DFT results

Pt(MeCp)Me3 adsorbed on bare In0.5Ga0.5As(110) (coverage 0.69 per nm², intact) was studied in r2SCAN+rVV10 (remark: partly dissociated, with a bond stretched by over 18%; the alloy is an ordered stand-in), where its shortest bond length between an Pt atom of the adsorbate and an As atom of the surface equals 2.64 Å, its shortest bond length between an C atom of the adsorbate and an Ga atom of the surface equals 2.13 Å, its largest change in Pt–C bond distance upon adsorption equals 1.689 Å and its largest Δd(C-C) on adsorption equals 0.059 Å.